When the reaction IrCl(CO)3* → IrCl(CO)2* + CO* on Si-terminated IrSi(011) (axes b < a < c) precovered with 7.6 CH3 per nm² (1.57 nm² of surface per periodic cell) is calculated with RPBE//rev-vdW-DF2 (remark: the layer rearranges into a higher form than its reference, and a lower one may exist; it binds differently on the clean surface), the TS energy shift, covered minus clean surface, gas-referenced is 4.54 eV.
We ran r²SCAN+rVV10 on the band of the C-H stretch of CH3 bonded to three Ru (the lower in wavenumber of 2 such; one mode per cell) at the reacting site after the step AlMe3 → AlMe2* + Me* on Ru(0001) with hcp-site O at one-quarter-monolayer coverage in a (2×2) arrangement (cell covering 1.0 square nanometres) (remark: the product may have lower forms) and found that its average bond length for the stretching mode is 1.139 Å and its Cartesian harmonic force constant k coupling the two atoms along their bond is 20.4 eV/Å².
We ran PBEsol on r²SCAN geometries on Be impurity in Ti5Si3 (pentatitanium trisilicide) (P63/mcm) (chemical potentials bounded by the elemental phases or spontaneous vacancy formation, competing compounds not considered) (remark: not checked against measurements) and found that its Q_int (equilibrium, Ti-rich, from the most stable site) is 2.18 eV and its Q_int (equilibrium, Si-rich, from the most stable site) is 1.69 eV.
We ran r²SCAN-D4/SMD//B3LYP-D4 on the reaction of S(O)2(OH)(OOH) with SiF(OH)2(CH2SiH3) in water to give H2SO4 and SiF(OH)2(OCH2SiH3) (undissociated solutes at 1 mol L⁻¹ in pure water, no explicit solvent molecules) (remark: checked against only a few measurements) and found that its ΔG of reaction (25 °C) is -311.3 kJ mol⁻¹.
We ran DFT-r2SCAN on tetragonal Hf0.5Zr0.5O2:Ti (P42/nmc, Ti at 12.5% of cations) (lattice-matched to the polar phase's (001) plane under -2% biaxial strain, own minimum-energy orientation, cation disorder from a single Hf14Zr14Ti4O64 SQS) (remark: the same calculation in r2SCAN+rVV10 missed its lab check; the tetragonal cell is distorted, and is tetragonal only on average) and found that its average low-frequency dielectric constant at constant strain is 33.8, its out-of-plane static dielectric constant at fixed strain, with the fourfold axis along the film normal is 19.6, its minimum principal static dielectric constant (clamped, constant strain) is 19.5, its intermediate principal static dielectric constant at constant strain is 34.2 and its ε_max^S (static, largest principal value) is 47.6.
We ran DFT-HSE06 on a Pt dopant on a Si site (PtSi) in 4H-silicon carbide (4H polytype, charge -1, spin 3/2, on the hexagonal site of Si, about C3v symmetry, nucleus: Si with 4 C at 1.84 to 1.90 Å, 3.11 Å from the atom with the most spin, mean of 3 alike) (remark: the isotropic part lacks core polarization) and found that its weakest principal silicon-29 hyperfine coupling is -2.65 MHz, its middle principal silicon-29 HFC value by magnitude is -3.12 MHz and its largest-magnitude principal value of the ²⁹Si hyperfine tensor is -4.22 MHz.
We ran PBEsol on r²SCAN geometries on Y migration by the vacancy mechanism in ZrSi2 (Cmcm) (on Zr's site, paired with a vacancy of Zr, axes c < a < b) (remark: not checked against measurements; activation energies built on it missed their lab check) and found that its in-plane migration barrier, (010) plane is 5.25 eV, its upper bound on the barrier to 3D long-range migration, E_m is 5.79 eV and its maximum saddle-point energy of the dopant-moving jumps, with the lowest dopant–vacancy pair as zero is 5.25 eV.
We ran rev-vdW-DF2 on a 3-atom Ir cluster on Si(100)-(2×1), with one H on each dimer atom (lowest form found, including any reaction with the surface) (remark: the same calculation in r2SCAN+rVV10 missed its lab check; an atom lies within the surface; may include a change of the surface itself; it reacts with the surface, and a lower structure may well be missing) and found that its cluster binding energy per atom vs. separated adatoms on the surface (positive = bound) is 0.79 eV.